Simulation summary

Task: estimate the r2SCAN result for non-polar orthorhombic (Pbcn) HfO2 with Y on 3.12% of the cation sites and H on 1.56% of the anion sites (stress-free, one quasi-random Hf31YO63H cell) (remark: not checked against measurements).
Answer: calculated band gap (counting any defect levels) 5.30 eV

Task: estimate the r2SCAN result for an ordered substitutional alloy with Cr occupying 1/16 of the Mo sites in Mo (space group Im-3m) (neutral Mo₁₅Cr supercell, space group Pm-3m).
Answer: lattice constant a_avg expressed for the parent unit cell 3.135 angstrom

Q: What does optB88-vdW on rev-vdW-DF2 geometries give for an ordered monolayer of the amine C4H11N (R-NH2 → RNH2*, R = butyl) on pristine Ag(111) (remark: not checked against measurements; a small difference, which magnifies errors; at one density or more, not every molecule is bonded to the surface)?
A: The reaction energy per additional molecule as coverage goes from 3.97 to 4.63 nm⁻² (negative if favourable) is -0.2 eV and the reaction energy per additional molecule as coverage goes from 4.63 to 5.56 nm⁻² (negative if favourable) is -1.6 eV.

Task: estimate the HISS + transition-state theory with a kT/h prefactor result for a Ga dangling bond (backed by three N) near the interface of SiO2 on the polar faces of Al0.25Ga0.75N (0.6 Å into the Al0.25Ga0.75N from interface 1, the metal face, (0001), of Al0.25Ga0.75N against SiO2, total charge 0, reaction: among the atoms of Ga-H + HF, a step that breaks Ga-H and O-H and forms Al-F, Ga-O, Ga-O and H-H) (remark: one path at one site in one model; a more direct path may be much lower; may include a change elsewhere in the stack; more than one step, with one saddle converged; not checked against measurements).
Answer: log10 of the ZPE-corrected forward rate constant in s⁻¹ at 125 °C 2.2, log10 of the ZPE-corrected forward rate constant in s⁻¹ at 400 °C 6.8, log10(k_reverse [s⁻¹]) at 125 °C, incl. ZPE 10.8 and log10(k_reverse [s⁻¹]) at 400 °C, incl. ZPE 11.9